## a-GeS (atomic ratio Ge:S = 44:56)
r2SCAN+rVV10 results
remark: a learned potential made the glass
⟨Z*⟩ of Ge: 2.28 e
⟨Z*⟩ of S: -1.79 e